crystal & case & method & remark & result \\
\hline
dissociation of adsorbed NH₃ into NH₂* and H* on Ru(10-15) carrying 0.6 p-cymene per nm² & 1.69 nm² cell, cymene: p-cymene & optB88-vdW//rev-vdW-DF2 & the same calculation in rev-vdW-DF2 missed its lab check on clean surfaces' barriers; the barrier may be too high, as the path starts above the reactants' lowest state; the search may have missed a lower arrangement of the layer; any barrier to entering the layer is left out & apparent activation barrier, referenced to the gas-phase reactant -0.34 eV \\
reaction AlCpCl2* → AlCpCl* + Cl* on Al-terminated NiAl(100) & - & optB88-vdW//rev-vdW-DF2 & the same calculation in rev-vdW-DF2 missed its lab check & apparent activation barrier, referenced to the gas-phase reactant -3.05 eV \\
the reaction CH3CH2I* → CH2CH2I* + H* on Ir(111) precovered with 2.9 PF3 per nm² & 1.03 nm² cell & optB88-vdW//rev-vdW-DF2 & the same calculation in rev-vdW-DF2 missed its lab check on clean surfaces' barriers; any barrier to entering the layer is left out & apparent activation barrier, referenced to the gas-phase reactant -0.13 eV \\
RuH₂(PF₃)₄(ads) → RuH₂(PF₃)₃(ads) + PF₃(ads) on mixed-terminated (Al/Ru) RuAl(110) & - & optB88-vdW//rev-vdW-DF2 & the same calculation in rev-vdW-DF2 missed its lab check; only an estimate, as no saddle converged & apparent activation barrier, referenced to the gas-phase reactant -1.01 eV \\
the reaction Rh(acac)(cod)* → Rh(cod)* + acac* on Rh(111) precovered with 10.2 Si per nm² & 1.57 nm² cell, acac: acetylacetonate, cod: 1,5-cyclooctadiene & rev-vdW-DF2 & this method missed its lab check on clean surfaces' barriers; only an estimate, as no saddle converged & apparent activation barrier, referenced to the gas-phase reactant -3.38 eV \\
Al(C₂H₅)₃* → Al(C₂H₅)₂* + C₂H₅* on C₂H₅-precovered (4.4 nm⁻²) Al/Co-terminated CoAl(110) & slab area 0.91 × 10⁻¹⁴ cm² per cell & rev-vdW-DF2 & this method missed its lab check on clean surfaces' barriers; the layer rearranges into a higher form than its reference, and a lower one may exist; getting through the layer probably has a higher barrier & apparent activation barrier, referenced to the gas-phase reactant -0.12 eV \\
the reaction SiHCl3* → SiHCl2* + Cl* on Si-terminated tetragonal MoSi2(112) precovered with 4.0 PF3 per nm² & 1.24 nm² cell & r2SCAN+rVV10//rev-vdW-DF2 & the same calculation in rev-vdW-DF2 missed its lab check on clean surfaces' barriers; the layer has a lower arrangement that the search missed; the search may have missed a lower arrangement of the layer; any barrier to entering the layer is left out; only an estimate, as no saddle converged & apparent activation barrier, referenced to the gas-phase reactant 0.21 eV \\
IrF₆* → IrF₅* + F* on Al/Ir-terminated IrAl(110) with 2.9 preadsorbed CH₃CH(CH₂)CH₃ per nm² & slab area 1.02 × 10⁻¹⁴ cm² per cell & rev-vdW-DF2 & this method missed its lab check on clean surfaces' barriers; any barrier to entering the layer is left out & apparent activation barrier, referenced to the gas-phase reactant -5.15 eV \\
reaction Ru(CO)4* → Ru(CO)3* + CO* on Ru/Si-terminated CsCl-type RuSi(110) precovered with 5.1 Cl per nm² & slab area 0.97 × 10⁻¹⁴ cm² per cell & rev-vdW-DF2 & this method missed its lab check on clean surfaces' barriers; the barrier may be too high, as the path starts above the reactants' lowest state; the saddle has no imaginary mode on a rigid slab; the layer rearranges into a higher form than its reference, and a lower one may exist & apparent activation barrier, referenced to the gas-phase reactant -2.37 eV \\
the reaction SiCl3OC(CH3)(CHC(CH3)(O))* → SiCl2OC(CH3)(CHC(CH3)(O))* + Cl* on Ni/Si-terminated NiSi(010) (axes b < a < c) & - & r2SCAN+rVV10//rev-vdW-DF2 & the same calculation in rev-vdW-DF2 missed its lab check & apparent activation barrier, referenced to the gas-phase reactant -2.09 eV \\
the reaction SiCl2I2* → SiClI2* + Cl* on Si-terminated HfSi(210) (axes b < c < a) & - & r2SCAN+rVV10//rev-vdW-DF2 & the same calculation in rev-vdW-DF2 missed its lab check; it probably has a faster way to split & apparent activation barrier, referenced to the gas-phase reactant -1.96 eV \\
reaction Si2H6* → 2 SiH3* on Si-terminated IrSi(011) (axes b < a < c) precovered with 4.4 PF3 per nm² & slab area 1.57 × 10⁻¹⁴ cm² per cell & RPBE//rev-vdW-DF2 & only an estimate, as no saddle converged; further bonds break past the saddle & apparent activation barrier, referenced to the gas-phase reactant 2.35 eV \\
the reaction SiH2Cl2* → SiH2Cl* + Cl* on Si-terminated C54-TiSi2(111) precovered with 4.4 CH3CH(CH3)O per nm² & 1.36 nm² cell & rev-vdW-DF2 & this method missed its lab check on clean surfaces' barriers; the layer has a lower arrangement that the search missed; the surface itself rearranges; counts from the reactant's rearranged layer; the top may be too high, as its layer is in a higher form than the reactant's; the search may have missed a lower arrangement of the layer; getting through the layer probably has a higher barrier & apparent activation barrier, referenced to the gas-phase reactant 0.99 eV \\
reaction HBr* → Br* + H* on Si-terminated tetragonal WSi₂(112) precovered with 6.4 Br per nm² & slab area 1.24 × 10⁻¹⁴ cm² per cell & RPBE//rev-vdW-DF2 & the layer has a lower arrangement that the search missed; the surface itself rearranges & apparent activation barrier, referenced to the gas-phase reactant 1.07 eV; ETS(covered) − ETS(clean), both relative to the gas phase 1.01 eV \\
HCl* → Cl* + H* on Al₃Ta(110), Al termination, C precoverage 9.3 nm⁻² & slab area 1.4 × 10⁻¹⁴ cm² per cell & rev-vdW-DF2 & this method missed its lab check on clean surfaces' barriers; the layer has a lower arrangement that the search missed; the barrier may be far too high, as the path may not begin at the reactant's lowest pose; the surface itself rearranges; the layer rearranges into a higher form than its reference, and a lower one may exist; the search may have missed a lower arrangement of the layer; may include a further rebuilding of the surface; any barrier to entering the layer is left out & apparent activation barrier, referenced to the gas-phase reactant 0.09 eV \\
reaction AlCl3* → AlCl2* + Cl* on Al-terminated γ-TiAl(110) precovered with 8.8 Cl per nm² & slab area 1.37 × 10⁻¹⁴ cm² per cell & optB88-vdW//rev-vdW-DF2 & the same calculation in rev-vdW-DF2 missed its lab check on clean surfaces' barriers; the layer has a lower arrangement that the search missed; the surface itself rearranges; the layer rearranges into a higher form than its reference, and a lower one may exist; the search may have missed a lower arrangement of the layer; may include a further rebuilding of the surface; the layer is metastable; only an estimate, as no saddle converged & apparent activation barrier, referenced to the gas-phase reactant 0.60 eV; ETS(covered) − ETS(clean), both relative to the gas phase 2.36 eV \\
the reaction Mo(PhEt)2* → Mo(PhEt)* + PhEt* on Mo(321) precovered with 7.8 H per nm² & 1.67 nm² cell, PhEt: ethylbenzene & r2SCAN+rVV10//rev-vdW-DF2 & the same calculation in rev-vdW-DF2 missed its lab check on clean surfaces' barriers; any barrier to entering the layer is left out; DFT didn't follow the whole path & apparent activation barrier, referenced to the gas-phase reactant -4.98 eV \\
the reaction SiCl4* → SiCl3* + Cl* on Ni-terminated δ-Ni2Si(100) (axes b < a < c) precovered with 7.6 O per nm² & 1.05 nm² cell & RPBE//rev-vdW-DF2 & the layer has a lower arrangement that the search missed; the surface itself rearranges; counts from the reactant's rearranged layer; may include a further rebuilding of the surface; any barrier to entering the layer is left out & apparent activation barrier, referenced to the gas-phase reactant 1.45 eV \\
the reaction Rh(CH2CHCH2)(CO)2* → Rh(CH2CCH2)(CO)2* + H* on Si-terminated MnP-type RhSi(011) (axes b < a < c) precovered with 7.6 CH3 per nm² & 1.58 nm² cell & r2SCAN+rVV10//rev-vdW-DF2 & the same calculation in rev-vdW-DF2 missed its lab check on clean surfaces' barriers; the barrier may be far too high, as the path may not begin at the reactant's lowest pose; the layer rearranges into a higher form than its reference, and a lower one may exist; the search may have missed a lower arrangement of the layer; the barrier may be too low, as DFT didn't follow the whole path & apparent activation barrier, referenced to the gas-phase reactant 1.12 eV; ETS(covered) − ETS(clean), both relative to the gas phase 2.31 eV \\